Computed values

GGA-PBEsol gives the (101) surface of ZnIn8 (I4/mmm) (8.2 Å film) a WF of 3.97 eV. r²SCAN predicts that a neutral F interstitial defect (F_i) in CdSbO3 (#146) (30-atom host supercell, chemical potentials taken from the elemental phases) has a formation energy of -2.35 eV.